Simulation summary

Calculations on CrFeRu2 [P4/mmm] with r2SCAN yield a Cr-3d N(E_F) per eV per Cr atom of 0.85, a Fe-3d N(E_F) per eV per Fe atom of 0.52 and a Ru-4d N(E_F) per eV per Ru atom of 0.88.
Calculations on C11H17N5O [No. 2] with r2SCAN+rVV10 yield an average volume per atom of 8 Å³ per atom.
With r2SCAN, we obtain for Ti2Al3 [No. 43] a ΔH_f of -0.4 eV per atom.
With r2SCAN, we obtain for La2Rh3InGe4 [No. 115] an average volume per atom of 20 Å³ per atom.
With r2SCAN+rVV10, we obtain for Au3Bi2Sb [No. 63] a Sb 5s PDOS per atom integrated over occupied states of 1.9, a band center ε_5s − E_F of occupied Sb states of -9.45 eV, a Sb 5p PDOS per atom integrated over occupied states of 3.4 and a band center ε_5p − E_F of occupied Sb states of -3.63 eV.
With r2SCAN+U, we obtain for Mg6FeO8 [No. 225] an energy above hull (E_hull) of 19 meV per atom and a crystallographic density D_x of 3.76 g/cc.
With r2SCAN+rVV10, we obtain for GeTeSe [No. 25] an energy width ΔE of the hyperbolic window of 0.41 eV and an absorptive part ε_2 of the interband dielectric function averaged from 800 to 2500 nm of 2.0.
Calculations on C2H5FeN2O2S [No. 14] with r2SCAN+rVV10 shifted to the HSE06 gap yield a refractive index at 589 nm in a direction 42° from the a axis of 1.80, a refractive index (589 nm, 18° from c) of 2.38 and a refractive index n_b at 589 nm of 2.41.
Calculations on RbCaAs [No. 129] with r2SCAN+rVV10 yield a m_e* in the ab plane of 0.24 mₑ and a m_e*[001] of 0.34 mₑ.
With r2SCAN, we obtain for Ti4C3N [No. 221] a Ti 3d PDOS per atom integrated over occupied states of 2.6, a band center ε_3d − E_F of occupied Ti states of -3.66 eV, a C 2p PDOS per atom integrated over occupied states of 3.3, a band center ε_2p − E_F of occupied C states of -3.51 eV, a N 2p PDOS per atom integrated over occupied states of 4.2 and a band center ε_2p − E_F of occupied N states of -4.92 eV.
Calculations on PdGaSi [F-43m] with r2SCAN yield a real part ε_1 of the complex permittivity for 633 nm light of -3.1 and a dielectric loss factor ε″ at 633 nm wavelength of 13.
Calculations on Y5PtAg2 [No. 55] with r2SCAN yield a ΔH_f of -0.5 eV per atom.
With r2SCAN, we obtain for BaSnN2 [No. 122] a hole effective mass in the ab plane of 2.3 mₑ and a c-axis hole effective mass of 0.98 mₑ.
Calculations on Nd(HF)(BF4)2F [No. 11] with r2SCAN (remark: 4f levels left out) yield a pressure derivative of the band gap of 108 meV/GPa, a calculated volumetric deformation potential of the energy gap of -4.74 eV, a calculated dE_g^dir/d ln V of -4.74 eV and a bulk modulus B of 43.9 GPa.
Calculations on Y2Ru4IrB4 [Fmmm] with r2SCAN yield a K_0 of 204 GPa.
Calculations on Ti3Ga2N [No. 213] with r2SCAN yield an elastic shear modulus of 109 GPa, a Young modulus of 269 GPa, a Poisson coefficient of 0.24, a crystallographic density D_x of 6.18 g/cc, a bulk modulus B of 170 GPa and a universal anisotropy index A^U of 0.00.
Calculations on ordered CaGa1.5Al0.5 [No. 69] with r2SCAN yield a calculated energy band gap of 0.0 eV.
With r2SCAN, we obtain for ScMgSn2 [No. 139] a ΔH_f of -0.3 eV per atom.
Calculations on CeHo3S6 [No. 11] with r2SCAN yield an average net Bader charge per Ce atom of 1.90 e, an average net Bader charge per Ho atom of 1.98 e and an average net Bader charge per S atom of -1.31 e.
With r2SCAN, we obtain for YbFe2Al10 [No. 63] a magnetization M of 0.0 μB per atom.
With r2SCAN+U, we obtain for Sr2NbMoO6 [No. 14] a B/G ratio of 2.07, a longitudinal sound velocity of 6.91 km/s, a transverse sound velocity of 3.74 km/s, a mean sound velocity v_m of 4.18 km/s, a T_Debye of 527 K and a glass limit of κ_lat of 1.4 W/(m·K).
With r2SCAN, we obtain for Mg2Si2AsP3 [No. 5] an energy above hull (E_hull) of 3 meV per atom, an atomization energy per atom of 3.72 eV per atom and a crystallographic density D_x of 2.64 g/cc.
Calculations on RbMnRuAs2 [No. 119] with r2SCAN yield a real part ε_1 of the complex permittivity for 633 nm light of 1.6 and a dielectric loss factor ε″ at 633 nm wavelength of 10.
With r2SCAN, we obtain for BaLaPd4In2 [P-6m2] a Ba-5d N(E_F) per eV per Ba atom of 0.43, a La-5d N(E_F) per eV per La atom of 0.63, a La-4f N(E_F) per eV per La atom of 0.056, a Pd-4d N(E_F) per eV per Pd atom of 0.17, an In-5s N(E_F) per eV per In atom of 0.048 and an In-5p N(E_F) per eV per In atom of 0.55.
Calculations on La4FeAl [No. 2] with r2SCAN yield an Al 3p PDOS per atom integrated over occupied states of 2.1 and a band center ε_3p − E_F of occupied Al states of -1.20 eV.
Calculations on Mg3Si2As4 [No. 15] with r2SCAN yield a calculated min. direct gap of 1.21 eV.
Calculations on CaSn(PO4)2 [No. 15] with r2SCAN yield an elastic shear modulus of 48.6 GPa, a Young modulus of 120 GPa, a Poisson coefficient of 0.24, a crystallographic density D_x of 3.85 g/cc, a bulk modulus B of 70.1 GPa and a universal anisotropy index A^U of 0.76.
With r2SCAN+rVV10, we obtain for C11H11BrN2O2S [No. 2] a zz component of the S electric-field-gradient tensor in its principal axis system of 18.1 ×10²¹ V/m², an asymmetry parameter of the electric field gradient at S of 0.93, a S quadrupolar coupling constant C_Q (absolute value) of 30.3 MHz, a highest S NQR frequency of 17.2 MHz, a zz component of the Br electric-field-gradient tensor in its principal axis system of 80.5 ×10²¹ V/m² and an asymmetry parameter of the electric field gradient at Br of 0.04.
Calculations on BaZn(SeO4)2 [No. 148] with r2SCAN yield a pressure derivative of the band gap of 20.9 meV/GPa, a calculated volumetric deformation potential of the energy gap of -1.08 eV, a calculated dE_g^dir/d ln V of -1.32 eV and a bulk modulus B of 51.5 GPa.
With r2SCAN+rVV10, we obtain for TlYGeCl6 [No. 149] a Ge 4p PDOS per atom integrated over occupied states of 1.5, a Cl 3p PDOS per atom integrated over occupied states of 5.4 and a band center ε_3p − E_VBM of occupied Cl states of -2.49 eV.
Calculations on KAgHgCl4 [No. 11] with r2SCAN+rVV10 yield an average net Bader charge per K atom of 0.87 e, an average net Bader charge per Ag atom of 0.57 e, an average net Bader charge per Hg atom of 0.90 e and an average net Bader charge per Cl atom of -0.59 e.
With r2SCAN, we obtain for Mn2Pd9Ga [P4/mmm] a Ga 4p PDOS per atom integrated over occupied states of 2.0 and a band center ε_4p − E_F of occupied Ga states of -3.90 eV.